First-principles data

r2SCAN+rVV10 predicts that Cr$_2$Te$_2$Se (space group No. 166) has a splitting between the top valence band and the next same-spin band of 0.02 eV.
r2SCAN+rVV10 predicts that Rb2KNpS4 (space group P2/m) has a splitting between the top valence band and the next same-spin band of 0.29 eV.
r2SCAN+rVV10 gives C$_{36}$H$_{42}$Cr (space group No. 5) a splitting between the top valence band and the next same-spin band of 0.83 eV and a magnitude of the VBM offset between spin channels of 0.19 eV.
r2SCAN+U gives lanthanum chromium ruthenium oxide (LaCrRuO$_6$) (space group No. 2) a splitting between the top valence band and the next same-spin band of 0.00 eV.
r2SCAN+U gives TlFeMo2O8 (space group P-3m1) a splitting between the top valence band and the next same-spin band of 0.00 eV.
DFT-r2SCAN predicts that sodium silver copper chloride (Na$_2$Ag$_2$CuCl$_6$) (space group No. 12) has a splitting between the top valence band and the next same-spin band of 0.15 eV.
r2SCAN+U predicts that MnGeO$_4$ (space group No. 109) has a splitting between the top valence band and the next same-spin band of 0.36 eV.
r2SCAN+rVV10 gives TlCeP2S7 (space group P21/c) a splitting between the top valence band and the next same-spin band of 0.00 eV and a magnitude of the VBM offset between spin channels of 1.30 eV.
r2SCAN+rVV10 gives thallium neptunium plutonium sulfide (Tl$_2$NpPuS$_4$) (space group No. 10) a splitting between the top valence band and the next same-spin band of 0.29 eV.
DFT-r2SCAN predicts that Ca2GdOsO6 (space group C2/m) has a splitting between the top valence band and the next same-spin band of 0.08 eV.
DFT-r2SCAN gives PdGaF5 (space group Immm) a splitting between the top valence band and the next same-spin band of 0.38 eV.
DFT-r2SCAN predicts that rubidium nickel cobalt sulfide (Rb$_2$NiCo$_2$S$_4$) (space group No. 69) has a splitting between the top valence band and the next same-spin band of 0.17 eV.